Calculated properties

Task: estimate the GGA-PBEsol result for NiAlP [P4/nmm].
Answer: elastic constant C33 292.6 GPa, elastic constant C44 59.08 GPa, isotropically averaged Drude plasma energy 2.212 eV, in-plane Drude plasma frequency 2.269 eV, bare c-axis plasma frequency ω_p,c 2.095 eV and ρ × λ (directional average) 48.58 10⁻¹⁶ Ω m²

Task: estimate the GGA-PBEsol result for LiBa₂O₂Br [R3̄m].
Answer: elastic constant C33 72.54 GPa, elastic constant C44 11.46 GPa, Hill-averaged Poisson ratio 0.357, longitudinal wave speed c_L in a polycrystal 3.834 km/s, polycrystalline transverse sound velocity 1.807 km/s and θ_D^el 207.2 K

Task: estimate the r²SCAN result for Mg₂BaP₂ [I4/mmm].
Answer: elastic constant C33 80.82 GPa, elastic constant C44 13.21 GPa, Hill-averaged Poisson ratio 0.275, longitudinal wave speed c_L in a polycrystal 4.933 km/s, polycrystalline transverse sound velocity 2.749 km/s and θ_D^el 315.7 K

Q: What does r²SCAN give for Cu₂BaP₂ [I4/mmm]?
A: The elastic constant C33 is 79.52 GPa, the elastic constant C44 is 47.00 GPa, the Hill-averaged Poisson ratio is 0.278, the longitudinal wave speed c_L in a polycrystal is 4.631 km/s, the polycrystalline transverse sound velocity is 2.567 km/s and the θ_D^el is 317.6 K.